Calculated properties

Formula, Case, Method, Remark, Shortest distance from the molecule's Ga to the surface's O [Å], Shortest distance from the molecule's Cl to the surface's Hf [Å], Shortest distance from the molecule's Cl to the surface's H [Å], Elongation of the molecule's most stretched Ga-Cl bond on adsorption [%], Net Bader charge of the adsorbed molecule [e]
a-HfO2 with an OH site density of 6.7 sites/nm², "GaCl3 adsorbed, in-plane cell area 1.19 nm²", r2SCAN+rVV10, includes a surface proton's move; one patch of a glass that a learned potential made, 1.84, 3.04, 2.13, 5, -0.15